Calculated properties

CsAuO (space group Cmcm)
functional: r2SCAN+rVV10
net magnetization: 0.00 μB per atom

NaSbS₂ (sodium antimony disulfide) (space group Pm)
functional: r2SCAN, averaged at 300 K
average effective mass of holes: 0.19 mₑ